DFT results

| Compound | Space group | Case | Method | Remark | Result |
|---|---|---|---|---|---|
| NiZr2P | Amm2, no. 38 | - | PET-OMat-S (machine-learned potential) | without LO-TO splitting | highest zone-center phonon frequency 353 cm⁻¹ |
| GaLiO2 | I-42d, no. 122 | - | SevenNet-0 (machine-learned potential) | - | formation energy -2.05 eV per atom |
| Ga3BP3Bi | Amm2, no. 38 | - | PET-OMat-S (machine-learned potential) | without LO-TO splitting | highest zone-center phonon frequency 617 cm⁻¹ |
| Ga4Pt3Ba | P4/mmm, no. 123 | - | r2SCAN | - | density of states within about 0.2 eV of the Fermi level 0.427 states/eV per atom |
| MgB2C2 | Pnnm | - | SOGGA | - | volume 9.1 Å³ per atom |
| wurtzite AlP | P63mc | +1.6% biaxial strain in the (0001) plane, other dimensions held | GFN1-xTB (tight binding) | - | energy relative to the unstrained cell 5.561 meV/atom; mean in-plane stress, positive in tension 2.483 GPa |
| MoZrC2 | R3m, no. 160 | - | PBEsol | - | lowest optical phonon at the zone centre (negative if imaginary) 59.31 cm⁻¹ |
| GaCu2BS4 | I-4, no. 82 | - | r2SCAN | - | volume 16.3 Å³ per atom |